Simulation summary

[r2SCAN+rVV10] Ce-doped t-HfO₂ (P42/nmc, 6.25% Ce on cation sites), polar-phase (111) in-plane lattice, ε∥ = +1%, this phase in its lowest-energy epitaxial orientation, single quasirandom Hf₃₀Ce₂O₆₄ supercell (remark: the tetragonal cell is distorted, and is tetragonal only on average): effective number of nearest neighbors of Ce = 7.5, average bond length of Ce = 2.298 Å, effective number of nearest neighbors of Hf = 6.4, average bond length of Hf = 2.126 Å, effective number of nearest neighbors of O = 3.2, average bond length of O = 2.135 Å
[ωB97M-V//ωB97X-D3(BJ)] OH⁻ formation from S(OH)₂ by gas-phase DEA with loss of neutral S(OH) (remark: not checked against measurements): Eth (thermochemical, 0 K) = 1.47 eV
[r2SCAN+rVV10] amorphous SiO2 with 4.1 OH per nm², reaction [CH3O3S]* + Hf(NMe2)4 → NMe2* + [CH3O3S]Hf(NMe2)3 (Hf(NMe2)4 = tetrakis(dimethylamido)hafnium) at a full inhibitor layer of methanesulfonic acid (bound by MeSO3H + OH* → CH3SO3* + H2O; 3.4 per nm²), less one molecule per cell,, 1.45 nm² cell (remark: an unconfirmed saddle; one patch of a glass that a learned potential made; the slab has a lower form): Bader charge of the reacting Si atom at the transition state = 3.34 e, Bader charge of the reacting O atom at the transition state = -1.54 e, Bader charge of the reacting Hf atom at the transition state = 2.44 e, Bader charge of the reacting N atom at the transition state = -1.23 e
[optB88-vdW//r2SCAN+rVV10] bare W(110), reaction HCOOH → O2CH* + H* (by O-H scission), 1.13 nm² cell (remark: r2SCAN+rVV10 missed its lab check on barriers): surface reaction barrier starting from the adsorbed state = 0.80 eV, ΔETS (vs. separated reactants) = -0.98 eV
[HSE06 hybrid DFT] all-amorphous Al₂O₃-on-InGaZn₄O₇ stack, O atom (bonded to 3 Al at 1.81 to 2.02 Å; 4.3 Å from the defect's centre; 5.2 Å into the amorphous Al2O3 from the interface) at an O vacancy (charge +2; 5.1 Å into the amorphous Al2O3 from the interface) in a stack (remark: one small model of the interface; includes a wider rearrangement of the stack): net charge on O from ground-state IAO population analysis = -0.89 e
[HSE06-D3//r2SCAN+rVV10] pyrrole adsorbed on Si(100)-(2×1), with one H on each dimer atom, molecular adsorption, coverage 0.85 nm⁻² (remark: not checked against measurements): adsorption energy, negative when adsorption is favourable = -0.35 eV
[r2SCAN+rVV10] a 5-atom Pt cluster on bare θ-TaN(0001), ending in Ta, lowest form found, unreacted with the surface (remark: this method missed its lab check; the program warned about an electronic state; the slab's magnetism may be an artefact): cluster binding energy per atom vs. separated adatoms on the surface (positive = bound) = 0.01 eV, detachment energy of one atom to an isolated adatom = 0.03 eV, E_form per atom (vs. bulk metal) = -1.40 eV, average energy per atom needed to remove all atoms of the cluster from the surface to vacuum as free atoms = 7.51 eV, energy to split into supported clusters of 3 and 2 atoms = 0.21 eV
[HSE06 ΔSCF] SiO₂ on 4H-SiC(0001) and (000-1), O atom (bonded to 1 C at 1.39 Å and 1 Si at 1.64 Å with an angle of 104°; bonded to the added C; 2.0 Å into the amorphous SiO2 from the interface at the C face (000-1) of 4H-SiC) at interstitial C (charge -1; spin moment 1 μB; 1.8 Å into the amorphous SiO2 from the interface at the C face (000-1) of 4H-SiC) in a stack (remark: atoms' shifts narrowly missed their lab check; one small model of the interface; the mean of any spin-split line): O 1s core-electron binding energy shift (ΔCEBE), zeroed at the interior average of the amorphous SiO₂ film without the defect = -1.11 eV
[transition-state theory on rev-vdW-DF2//r2SCAN+rVV10 (no better than guessing on published processes)] pristine Cu(111) against a methylated amorphous SiO₂ model of SiOCH bearing 2.8 Si-CH₃ and 1.4 OH groups per nm², initial uptake of dicarbonyl(cyclopentadienyl)(ethyl)ruthenium after the inhibitor (dimethylamino)trimethylsilane (100 Pa; a layer with a one-molecule gap in each cell wherever it stays, which leaves SiOCH with none), precursor pressure of 10 Pa (remark: this method missed its lab check on sticking probabilities; first steps on ideal surfaces, not a film's selectivity; one patch of a glass that a learned potential made; the limits are for a further step that takes 1 s or no time; the slab may have a lower form; this approach missed its lab check on selectivity; uptake on Cu(111) may be too low): log10 uptake-rate ratio, Cu(111) over SiOCH, at 150 °C (lower bound) = 3.9, log10 uptake-rate ratio, Cu(111) over SiOCH, at 250 °C (lower bound) = 2.3, log10 uptake-rate ratio, Cu(111) over SiOCH, at 350 °C (lower bound) = 0.9, log10(uptake rate on Cu(111) / uptake rate on SiOCH) at 150 °C, upper limit = 10.3, log10(uptake rate on Cu(111) / uptake rate on SiOCH) at 250 °C, upper limit = 7.4, log10(uptake rate on Cu(111) / uptake rate on SiOCH) at 350 °C, upper limit = 5.8
[r2SCAN+rVV10] wurtzite ZnO with Li on 25% of the cation sites and In on 25% of the cation sites, stress-free, one quasi-random Zn24Li12In12O48 cell, single domain (remark: not checked against measurements): piezoelectric tensor component e33 = 1.95 C m⁻², piezoelectric tensor component e31 = -0.72 C m⁻², piezoelectric tensor component e15 = -0.54 C m⁻², thin-film piezoelectric stress constant e31,f (clamped) = -2.33 C m⁻²
[CCSD(T)//ωB97X-D3(BJ)] the gas-phase dissociative ionization e⁻ + BH3(PMe3) → BH2(PMe3) + H⁺ + 2 e⁻ (remark: not checked against measurements): Eth (thermochemical, 0 K) = 17.52 eV
[r2SCAN meta-GGA] amorphous InGaZnO4 of low density (5.53 g/cm³), O atom (bonded to 1 In and 2 Ga; 2.93 Å from the defect) at an O vacancy holding two H (charge 0; as two H on metals; the missing O was bonded to 2 In and 1 Zn; nearest metals In at 2.0 Å, Zn at 2.1 Å, In at 2.1 Å, Zn at 3.6 Å and Zn at 3.6 Å) (remark: such values missed their lab check; a learned potential made the glass): nuclear quadrupole coupling constant C_Q of ¹⁷O = 5.60 MHz, quadrupole asymmetry parameter η = 0.07
[ωB97M-V//ωB97X-D3(BJ)] gas-phase elimination of atomic fluorine from MoF₃⁺ yielding MoF₂⁺ (remark: not checked against measurements): dissociation energy D_0 = 4.58 eV
[r2SCAN ΔSCF on r2SCAN+rVV10 geometries] adsorbate-free CoSi₂(111) cut to expose an intact Si-Co-Si sandwich layer, Si atom (in SiH3; bonded to 3 H, and to Co and Si of the surface) of reacted SiH3Cl (split into SiH3 (on Co and Si) and Cl (on Co and Si)), θ = 0.91 nm⁻² (remark: its lab check passed, but had no case like this; other products may be lower): Si 2p3/2 core-level binding energy (CLBE, Fermi-level reference, aligned to one measured peak) = 99.93 eV, Si 2p3/2 relative binding energy (substrate line set to zero) = 0.54 eV, initial-state contribution to the Si 2p3/2 core-level shift relative to the substrate peak = 0.06 eV, final-state contribution to the Si 2p3/2 core-level shift relative to the substrate peak = 0.48 eV
[G0W0 from r2SCAN + r2SCAN relaxation energies] ZB GaAs, Pb_Ga (remark: spin-orbit coupling matters here, and is left out; not converged with the cell's size; not checked against measurements): donor level (+1/0) above Ev = 1.34 eV [expt.: GaAs (F-43m): defect level below the conduction band 0.00577 eV (for Pb, donor)]
[HSE06 on r2SCAN geometries] amorphous In-Ga-Zn oxide (In:Ga:Zn = 1:2:1), metal with the most spin at an O vacancy holding one H (charge 0; with one electron trapped on metals) (remark: not checked against measurements; a learned potential made the glass; this method's Ga and In couplings were 30 to 70% too small in two measured radicals; the isotropic part lacks core polarization; such forms are almost never the stable ones; some sites may ionize in a larger cell): isotropic ⁶⁹Ga hyperfine coupling (highest of 5 sites where that is Ga) = 2580 MHz, scatter (1σ) of the isotropic ⁶⁹Ga hyperfine coupling (over 5 sites where that is Ga) = 594 MHz
[scalar-relativistic r2SCAN] an isolated pair of neutral H and Mo atoms, lowest electronic state found, spin-unrestricted: net number of unpaired electrons at 0.6 Å = 5, net number of unpaired electrons at 0.7 Å = 5, net number of unpaired electrons at 0.8 Å = 5, net number of unpaired electrons at 0.9 Å = 5, net number of unpaired electrons at 1 Å = 5, net number of unpaired electrons at 1.1 Å = 5
[harmonic transition-state theory on optB88-vdW//rev-vdW-DF2] *C₂H₂ → *CHC + *H on the Al/Ni-terminated NiAl(110) facet (remark: the same calculation in rev-vdW-DF2 missed its lab check on barriers): lg(k_fwd/s⁻¹) at 200 °C = -0.7, lg(k_fwd/s⁻¹) at 300 °C = 1.8, lg(k_fwd/s⁻¹) at 400 °C = 3.5, log10(k_rev/s⁻¹) at 300 °C, per site at unit coverages = 4.7, reactive sticking coefficient at 300 °C (log10) = 0.0
[LAK] PbHgNa₂ in Cmcm, orthorhombic, structure relaxed with r2SCAN, axes chosen so that a > b > c: specific Sharvin conductance, (001) plane = 0.107 ×10¹⁵ S/m², specific Sharvin conductance, (100) plane = 0.0495 ×10¹⁵ S/m², specific Sharvin conductance, (010) plane = 0.0744 ×10¹⁵ S/m², specific Sharvin conductance, (110) plane = 0.0714 ×10¹⁵ S/m², specific Sharvin conductance, (101) plane = 0.0969 ×10¹⁵ S/m², specific Sharvin conductance, (011) plane = 0.0956 ×10¹⁵ S/m²
[r2SCAN+rVV10] t-HfO₂:Fe (P42/nmc) with 6.25% Fe on the cation sublattice and 1.56% charge-compensating V_O on the O sublattice, zero stress, one Hf₃₀Fe₂O₆₃ special quasirandom structure (SQS) (remark: the tetragonal cell is distorted, and is tetragonal only on average): mean Fe charge state from Bader partitioning, positive for electron loss = 1.83 e, mean Hf charge state from Bader partitioning, positive for electron loss = 2.73 e, mean O charge state from Bader partitioning, positive for electron loss = -1.36 e
[one-shot HSE06 on r2SCAN+rVV10 orbitals and geometries] freestanding ZrO₂ membrane with (100) faces and 8 cation layers, derived from the tetragonal P42/nmc polymorph, indexing cell 3.6 Å × 3.6 Å × 5.2 Å, NH₃ uptake of 3 per 37 Å² per side (remark: this method missed its lab check; some molecules are loosely bound and turn easily; sensitive to the arrangement of H; the k-mesh can miss a band edge): depth of the bulk valence band maximum below the average of the two surface vacuum levels = 6.29 eV
[rev-vdW-DF2//r2SCAN+rVV10] AlEt3 adsorbed on hydroxylated α-Al2O3(0001), with 15.3 bridging OH per nm², molecular adsorption, coverage 0.73 nm⁻² (remark: not checked against measurements; counts from the monomer, though the vapour can be largely dimers): adsorption energy, negative when adsorption is favourable = -1.55 eV
[r2SCAN meta-GGA] monoclinic (P21/c) ZrO2 with Al on 9.38% of the cation sites and V on 9.38% of the cation sites, stress-free, one quasi-random Zr26Al3V3O64 cell (remark: not checked against measurements): shortest cell edge in the pseudocubic setting = 5.088 Å, pseudocubic lattice parameter bpc, with apc ≤ bpc ≤ cpc = 5.105 Å, pseudocubic long-axis length = 5.375 Å
[HSE06 on r2SCAN+rVV10 geometries] silicon-doped Hf₀.₅Zr₀.₅O₂ in the polar Pca2_1 phase, Si on 6.25% of cation sites, σ = 0, Hf₁₅Zr₁₅Si₂O₆₄ SQS (one configuration), homogeneous P reversal through Pbcm, O anions traversing the metal planes: computed bandgap energy (at the transition state) = 5.56 eV